GGA-PBE gives the (110) face of α-CsCl (Pm-3m) (film 11.5 angstroms in thickness) a γ_surf of 0.18 J/m2. r²SCAN gives the (100) face of NiCoSi4 (Pmmn) (film 5.7 angstroms in thickness) (remark: doubtful: it includes the strain energy of another functional's geometry) a γ_surf of 1.82 J/m2. GGA-PBE gives the (001) face of monoclinic Ag2CO3 (film 14.8 angstroms in thickness) (remark: doubtful: it includes the strain energy of another functional's geometry) a γ_surf of 0.35 J/m2. r2SCAN+D3(BJ) predicts that the (110) face of anatase IrO2 (film 5.5 angstroms in thickness) has a γ_surf of 1.89 J/m2.